Simulation summary

| crystal | symmetry | system | method | remark | result |
|---|---|---|---|---|---|
| Hf3ZrSe8 | P-3m1 | sheet, 2 layers | r2SCAN+rVV10 | - | electron affinity χ 5.14 eV |
| SnBiSbTe4 | R3m | sheet, 2 layers | PBE+rVV10L | doubtful | electron affinity χ 4.34 eV |
| silica | P1 | Al_Si (site 1 of 4), 1 in 8 | PBEsol | - | total spin magnetic moment of the cell 1 μB; maximum local spin moment 0.229 μB |
| Ge2SiC(11-20) surface | P3m1 | 7.0 Å film | PBEsol | - | electron affinity χ 4.33 eV |